When hexagonal HfN$_2$W [P-6, hexagonal] (+1.6% biaxial strain parallel to (0001)) is calculated with SevenNet-l3i5 (machine-learned potential), the energy difference ΔE with respect to the unstrained lattice is 5.605 meV/atom and the avg. in-plane stress (+ = tension) is 4.309 GPa.
We ran SevenNet-l3i5 (machine-learned potential) on perovskite KO$_3$Ta (+2% (001) biaxial strain, out-of-plane dimension fixed) and found that its energy difference ΔE with respect to the unstrained lattice is 14.86 meV/atom and its avg. in-plane stress (+ = tension) is 8.652 GPa.
When MgCo7O8 [P3m1] (-0.75% uniaxial strain along [0001]) is calculated with rigid-ion Morse (force field) (remark: not the ground state), the energy difference ΔE with respect to the unstrained lattice is 0.131 meV/atom and the applied uniaxial stress (σ > 0 for tension) is -0.455 GPa.
When 3C-CSi [F-43m, cubic] (+2% biaxial strain parallel to (001)) is calculated with PET-OMat-S (machine-learned potential), the energy difference ΔE with respect to the unstrained lattice is 10.58 meV/atom and the avg. in-plane stress (+ = tension) is 7.860 GPa.
We ran PBE on monoclinic AlGa$_2$N$_3$ [Cm, monoclinic] (-0.75% biaxial strain parallel to (001)) and found that its energy difference ΔE with respect to the unstrained lattice is 1.484 meV/atom and its avg. in-plane stress (+ = tension) is -2.686 GPa.
We ran PBEsol on orthorhombic As$_3$Ga$_2$In [Imm2, orthorhombic] (-0.5% biaxial strain parallel to (010)) and found that its energy difference ΔE with respect to the unstrained lattice is 0.501 meV/atom and its avg. in-plane stress (+ = tension) is -0.664 GPa.
We ran MACE-MPA-0 (machine-learned potential) on rhombohedral AgO$_6$SbTi$_2$ [R3, rhombohedral] (-0.75% biaxial strain parallel to (0001)) and found that its energy difference ΔE with respect to the unstrained lattice is 0.858 meV/atom and its avg. in-plane stress (+ = tension) is -1.271 GPa.
We ran PBE on rhombohedral ordered Al$_{0.2}$Sc$_{0.8}$N [R-3m, rhombohedral] (-1% biaxial strain parallel to (0001)) and found that its energy difference ΔE with respect to the unstrained lattice is 3.427 meV/atom and its avg. in-plane stress (+ = tension) is -5.138 GPa.